First-principles data

[HSE06] Al5NbTi4 (Cm): density of states within about 0.4 eV of the Fermi level = 0.519 states/eV per atom
[PBEsol] Al2InYN4 (I-4), Vac_N⁰ defect, 40 atoms per supercell, pure elements as reference: defect formation energy = 3.37 eV